Simulation summary

formula  case  theory  remark  result
reaction Ir(C2H4)2(Cp)* → Ir(C2H4)2* + (Cp)* on Ir(111) precovered with 5.6 CO per nm²  simulation cell of 1.61 nm² in the surface plane  rev-vdW-DF2  this method missed its lab check on clean surfaces' barriers; DFT didn't follow the whole path  barrier height from the adsorbed reactant to the transition state 0.78 eV
reaction Rh(cyclo[CCH2CH2CHCHCH2CH2CH])(acac)* → Rh(acac)* + cyclo[CCH2CH2CHCHCH2CH2CH]* on Rh(211)  acac: acetylacetonate  optB88-vdW//rev-vdW-DF2  the same calculation in rev-vdW-DF2 missed its lab check; an adsorbate's ring lies on the surface, and has nearly left its metal  barrier height from the adsorbed reactant to the transition state 0.06 eV
dissociation of adsorbed Si3H8 into adsorbed SiH3SiH2 and SiH3 on Si-terminated Mo3Si(110) with 14.8 preadsorbed F atoms per nm²  simulation cell of 1.35 nm² in the surface plane  RPBE//rev-vdW-DF2  the surface itself rearranges; the layer rearranges into a lower form than its reference; it may split as it lands; the layer has a lower arrangement that the search missed; counts from the reactant's rearranged layer; the top may be too high, as its layer is in a higher form than the reactant's; may include a further rebuilding of the surface; the barrier may be too low, as DFT didn't follow the whole path; an earlier saddle may be higher; the reactant is unbound in this method, so this means little  barrier height from the adsorbed reactant to the transition state 4.41 eV
the reaction SiH3Cl* → SiH3* + Cl* on Co/Si-terminated CoSi(100) precovered with 2.6 acac per nm²  1.56 nm² cell, acac: acetylacetonate  optB88-vdW//rev-vdW-DF2  the same calculation in rev-vdW-DF2 missed its lab check on clean surfaces' barriers; the barrier may be too high, as the path starts above the reactants' lowest state  barrier height from the adsorbed reactant to the transition state 0.64 eV; reverse E_a relative to isolated adsorbed products 0.65 eV; E_TS relative to the gas-phase reactant 0.07 eV
PF2(ads) → PF(ads) + F(ads) on CoSi2(110) with mixed Co/Si termination  -  optB88-vdW//rev-vdW-DF2  the same calculation in rev-vdW-DF2 missed its lab check  barrier height from the adsorbed reactant to the transition state 0.59 eV
reaction RuCp2* → Ru(cyclo[CCHCHCHCH])(Cp)* + H* on Al-terminated RuAl(100) precovered with 22.3 Ru per nm²  simulation cell of 1.61 nm² in the surface plane  optB88-vdW//rev-vdW-DF2  the same calculation in rev-vdW-DF2 missed its lab check on clean surfaces' barriers; an adsorbate's ring lies on the surface, and has nearly left its metal; it may split as it lands; the program warned about an electronic state; the search may have missed a lower arrangement of the layer  barrier height from the adsorbed reactant to the transition state 1.08 eV
the reaction Hf(HCl)Cp2NCl* → HfCp2NCl* + HCl* on Hf/N-terminated HfN(100)  -  RPBE//rev-vdW-DF2  a reactant or product has no intact minimum; the top lies below the separated reactants or products  barrier height from the adsorbed reactant to the transition state -0.04 eV
NiSi(010) surface step CH3F(ad) → CH3(ad) + F(ad) (Ni/Si-terminated, cell edges b < a < c)  -  RPBE//rev-vdW-DF2  a structure isn't fully relaxed; the reactant is unbound in this method, so this means little  barrier height from the adsorbed reactant to the transition state 0.69 eV
*NiI2 → *NiI + *I on NiAl(100) (Al-terminated)  -  rev-vdW-DF2  this method missed its lab check  barrier height from the adsorbed reactant to the transition state 0.03 eV
CH3NH* → CH3N* + H* step on a η2-CuAl(001) slab with Al/Cu termination, Miller indices referred to axes b < c < a  -  rev-vdW-DF2  this method missed its lab check  barrier height from the adsorbed reactant to the transition state 1.48 eV
the reaction N2H4* → NH2NH* + H* on Mo(110) precovered with 4.5 N(CH3)2 per nm²  1.12 nm² cell  RPBE//rev-vdW-DF2  the layer rearranges into a higher form than its reference, and a lower one may exist; the reactant is unbound in this method, so this means little  barrier height from the adsorbed reactant to the transition state 0.95 eV
HF* → F* + H* on F-precovered Ru(0001) (11.8 F atoms/nm²)  simulation cell of 1.02 nm² in the surface plane  optB88-vdW//rev-vdW-DF2  the same calculation in rev-vdW-DF2 missed its lab check on clean surfaces' barriers; an adsorbed state may be short-lived  barrier height from the adsorbed reactant to the transition state 1.75 eV